Simulation summary

With optB88-vdW//rev-vdW-DF2, we obtain for Mo(CH2CHCHCH2)3(ads) on NH-precovered Mo(110) with a NH areal density of 9.1 × 10^14 cm⁻² (slab cell with a surface area of 1.75 nm²) (remark: the same calculation in rev-vdW-DF2 missed its lab check on clean surfaces; an adsorbed state may be short-lived; the layer has a lower arrangement that the search missed; the clean surface was searched harder than the layer; it binds differently on the clean surface) a ΔE_ads relative to the clean surface (positive = weaker adsorption) of 4.69 eV.
With GGA-PBEsol, we obtain for the band of the Hf-O stretch of OH bonded to Ga and Hf (one mode per cell) at the reacting site after the step O-H* + HfCl4 → O-HfCl3* + HCl on amorphous InGaZnO4 surface with 6.9 OH groups per nm² (1.2 nm² per periodic cell) (remark: not checked against measurements; one small patch, and a learned potential made the glass; the product may have lower forms; rough, from few k-points) an integrated IR absorption intensity per cell, summed over both in-plane polarisations of 38 km/mol.
With transition-state theory on HSE06-D3(BJ)//r2SCAN+rVV10, we obtain for the reaction Zn(C2H5)2(g) → ZnC2H5* + C2H5* (dissociative adsorption; ZnC2H5 goes to the P atom and C2H5 to the In atom) at two bonded surface atoms (bare In and bare P) on pristine (110) facet of InP (A_cell = 1.47 nm²) (remark: r2SCAN+rVV10 missed its lab check on barriers; a lower path may exist) a log10 of the rate constant (s⁻¹) for reaction from the adsorbed state at 400 °C of 10.5, a log10 of the rate constant (s⁻¹) for reaction from the adsorbed state at 550 °C of 10.9 and a log10 of the rate constant (s⁻¹) for reaction from the adsorbed state at 700 °C of 11.2.
Calculations on a complex of a boron dopant on a carbon site and a sulfur dopant on a carbon site in 4H-CSi (4H polytype, charge 0, spin 1/2, on the hexagonal site of C and the quasi-cubic site of C, about C1 symmetry, nucleus: Si with 3 C at 1.84 Å and 1 S at 2.28 Å, with the most spin) with r2SCAN on HSE06 geometries (remark: probably depends on the cell's size; the isotropic part lacks core polarization) yield an A_iso(²⁹Si) of -55.6 MHz and an anisotropic part b of the silicon-29 hyperfine interaction (where A∥ = a + 2b) of -27.6 MHz.
Calculations on the ligand redistribution NbI5(g) + Al(CH3)2Cl(g) → NbClI4(g) + Al(CH3)2I(g) with PW6B95-D3(BJ)//ωB97X-D3(BJ) (remark: not checked against measurements) yield a ΔH_rxn at 298 K of 9.4 kJ mol⁻¹.
With LAK on r2SCAN geometries, we obtain for an O atom (bonded to 2 In and 2 Zn; 3.03 Å from the defect) at an O vacancy holding one H (charge +1; as H on metal; the missing O was bonded to 2 In and 2 Zn; nearest metals Zn at 1.5 Å, In at 2.2 Å, In at 2.3 Å, Zn at 2.3 Å and Zn at 3.4 Å) in In-Ga-Zn oxide (amorphous, 3:1:1 metal atomic ratio) (remark: such values missed their lab check; a learned potential made the glass) a ¹⁷O quadrupolar coupling constant C_Q of -1.96 MHz.
Calculations on the reaction W((CH3)3CN)2(N(CH3)2)2(g) + 2 Zn(C2H5)2(g) → W(s) + 2 Zn(g) + 2 CH3C(CH2)CH3(g) + 4 C2H4(g) + 4 HCN(g) + 7 H2(g) with ωB97M(2) with measured sublimation enthalpies (remark: the same calculation in ωB97M-V missed its lab check) yield a reaction enthalpy at 298 K of 11.96 eV.
With HSE, we obtain for a hafnium dopant on a gallium site in CuAu-I ordered As2GaIn (space group P-4m2, tetragonal) (ordered alloy, ground-state structure in each charge state) (remark: not checked against measurements) a minimum principal component of the elastic dipole tensor, charge state +1, Fermi level at the valence band maximum (positive for expansion) of 2.5 eV, a P2 (principal elastic dipole components ordered P1 ≤ P2 ≤ P3, positive = expansive), q = +1, EF = E_VBM of 6.5 eV and a maximum principal elastic dipole, charge +1, EF − E_VBM = 0 (positive for expansion) of 6.5 eV.
With r2SCAN ΔSCF on r2SCAN+rVV10 geometries, we obtain for a C atom (bonded to 2 C and O) of intact adsorbed acetylacetone (enol) on clean, dimerized Si0.5Ge0.5(100) with p(2x2) dimer buckling (at a coverage of 0.82/nm²) (remark: one random arrangement of the alloy; less sure, as electrons probably drifted into a level that the hole pulls down) a C 1s core ionization energy (relative to the vacuum level of the surface with no adsorbate, calibrated using one experimental peak) of 290.87 eV.
With r²SCAN, we obtain for a nickel dopant on a nitrogen site in tetragonal N5Ta4 (space group I4/m, tetragonal) (lowest-energy inequivalent site, rich limits bounded by the elemental phases or spontaneous vacancy formation, competing compounds not considered) (remark: not checked against measurements) a defect formation energy of dissolved Ni, Ta-rich chemical potentials, bulk Ni reference of 0.98 eV and a defect formation energy of dissolved Ni, N-rich chemical potentials, bulk Ni reference of 2.55 eV.
Calculations on gaseous InH2(OMe) (name: dihydrido(methoxo)indium) with binary-encounter-Bethe (BEB) theory on Hartree-Fock orbitals with an ωB97M-V threshold (remark: this method missed its lab check) yield a σ_max (total electron-impact ionization) of 9.28 Å².
With rev-vdW-DF2, we obtain for CH3CC(ads) → CH2CC(ads) + H(ads) on Al/Cu-terminated θ-CuAl2(101) (remark: this method missed its lab check) a reaction barrier measured from the adsorbed reactant of 1.17 eV.
With PBEsol on r2SCAN geometries, we obtain for substitutional Bi on the Ta site in amorphous Ta4N5 (mean value over the sites sampled) (remark: not checked against measurements; a learned potential made the glass) an E_f of the substitutional defect relative to bulk Bi and bulk Ta of 4.24 eV.
Calculations on substitutional Cl on the Ir site at the Σ3 (112)[1-10] symmetric tilt grain boundary of CsCl-type IrAl (substituted for Ir where the boundary is most open, one solute atom per 0.88 nm² of grain boundary) with r²SCAN (remark: not checked against measurements) yield a segregation energy E_seg (zero: solute substituting in bulk IrAl, negative: bound) of 0.00 eV.
Calculations on an ordered monolayer of the carboxylic acid C19H38O2 (R-COOH → RCOO* + ½ H2, R = octadecyl) on pristine Nb(110) with rev-vdW-DF2 (remark: this kind of calculation missed its lab check; at one density or more, a carboxylate has bent over, and binds through its carbon too) yield a grafting density σ with minimum energy per molecule (σ = 3.72, 4.34 or 5.21) of 3.72 molecules/nm².
With PBEsol ΔSCF on r2SCAN+rVV10 geometries, we obtain for a C atom (in C3H9Si; bonded to 3 H and Si; one of 3 alike) of reacted SiHMe3 (split into C3H9Si (on Pt) and H (on Pt)) on bare Pt(111) (coverage 0.94 per nm²) (remark: its lab check passed, but had no case like this; other products may be lower) a C 1s binding energy (referenced to the Fermi level, calibrated to one measured line) of 282.98 eV.
With HSE, we obtain for a complex of a sulfur dopant on an oxygen site and the oxygen self-interstitial in quartz (O2Si) (space group P3_221, trigonal) (charge -1, spin 1/2, about C1 symmetry, nucleus: Si with 4 O at 1.64 to 1.77 Å and 1 S at 2.09 Å, 2.09 Å from the atom with the most spin) (remark: this charge is never the stable one; the isotropic part lacks core polarization) an A_iso(²⁹Si) of 14.1 MHz and an anisotropic part b of the silicon-29 hyperfine interaction (where A∥ = a + 2b) of -0.95 MHz.
Calculations on AlN, layered hexagonal, buckling suppressed by constraint, cation-site dopants Mg (16.7%) and Zr (16.7%) (epitaxial constraint: wurtzite-phase (0001), biaxial strain -2%, single quasirandom configuration, Al32Mg8Zr8N48) with r2SCAN+rVV10 (remark: not checked against measurements) yield an energy referenced to the wurtzite film of 395.8 meV per formula unit.
Calculations on a substitutional gold atom in diamond cubic Si with r2SCAN with HSE06 band edges (remark: unreliable, as a larger cell changes the relaxation energy greatly) yield a Franck–Condon shift for electron capture at charge +1 of 0.13 eV.
Calculations on an H atom (neighbours Zn at 1.65 Å (which has 3 O), Ga at 1.81 Å (5 O); nearest O at 2.43 and 2.70 Å) at interstitial H (charge -1; as H on metal; nearest metals Zn at 1.6 Å, Ga at 1.8 Å, Ga at 2.6 Å, Ga at 3.2 Å and In at 3.2 Å) in In-Ga-Zn oxide (amorphous, 1:2:1 metal atomic ratio) with HSE06 on r2SCAN geometries (remark: such values missed their lab check, which had only other elements; a learned potential made the glass; usually not the lowest form at this charge; includes a lasting rearrangement of the glass) yield a ²H quadrupole coupling constant C_Q of 0.069 MHz and an electric-field-gradient (EFG) asymmetry η of 0.22.
Calculations on the decomposition of surface-bound CHNH2 to surface-bound NH2 and CH on aluminum-terminated NiAl(100) with rev-vdW-DF2 yield a C-N bond length in the transition state (breaking bond) of 2.37 angstrom, a TS imaginary mode frequency with a frozen slab (absolute value) of 293 cm-1, a Q_ads^TS (Bader, net) of -1.92 e and a ZPVE correction to the forward barrier height of -0.14 eV.
Calculations on a C atom (in C3H9OSi; bonded to 3 H and Si; one of 3 alike) of reacted SiMe3(OH) (split into C3H9OSi (on Zr) and H (on O)) on clean m-ZrO2(-111) (at a coverage of 0.75/nm²) with r2SCAN ΔSCF on r2SCAN+rVV10 geometries (remark: not checked against measurements; other products may be lower) yield a core-level C 1s binding-energy shift (relative to C bonded to 3 H and Si in gaseous SiMe3(OH)) of -0.69 eV, an initial-state part of the C 1s shift (relative to C bonded to 3 H and Si in gaseous SiMe3(OH)) of 0.25 eV and a final-state (screening) part of the C 1s shift (relative to C bonded to 3 H and Si in gaseous SiMe3(OH)) of -0.94 eV.
With harmonic transition-state theory on RPBE//rev-vdW-DF2, we obtain for SiH3N(CH3)2* → N(CH3)2* + SiH3* on tetragonal MoSi2(112) (Si-terminated) with 5.6 I/nm² preadsorbed (slab cell with a surface area of 1.24 nm²) (remark: the surface itself rearranges; the layer rearranges into a higher form than its reference, and a lower one may exist; the search may have missed a lower arrangement of the layer; may be too fast, as any rise to the separated fragments isn't counted) a log10 of the probability of reaction per impinging gas molecule at 300 °C, provided the layer does not block it of -34.4.
Calculations on C on O's site next to C on O's site in α-Al2O3 (space group R-3c) (in its lowest form at each charge) with HSE (remark: not checked against measurements) yield a charge-state transition level (+/2+) referenced to the VBM of 3.59 eV, a linear pressure coefficient of ε(+2/+1) − E_VBM of -8 meV/GPa and a d(EC − ET)/dp, +2/+1 level of 59 meV/GPa.